Simulation summary

Calculations on tetrakis(dimethylamido)hafnium adsorbed on a full inhibitor layer of aniline (bound by aniline + OH* → C6H6N* + H2O; 3.9 per nm²), less one molecule per cell, on OH-terminated amorphous Ta2O5 (4.7 OH nm⁻²) (1.27 nm² cell) with r²SCAN+rVV10 (remark: one patch of a glass that a learned potential made; the slab has a lower form) yield a shortest distance from the molecule's N to an inhibitor's H of 2.49 Å, a height of the precursor's Hf above the undisturbed layer's top heavy atom of 2.2 Å and a net Bader charge of the adsorbed molecule of 0.00 e.

Calculations on bis(tert-butylimido)bis(dimethylamido)molybdenum adsorbed on a full inhibitor layer of acetic acid (bound by AcOH → C2H3O* + O* + ½ H2; 3.9 per nm²) on bare Mo(110) slab (1.54 nm² cell) with r²SCAN+rVV10 yield a shortest distance from the molecule's N to an inhibitor's H of 2.47 Å, a height of the precursor's Mo above the undisturbed layer's top heavy atom of 3.0 Å and a net Bader charge of the adsorbed molecule of 0.03 e.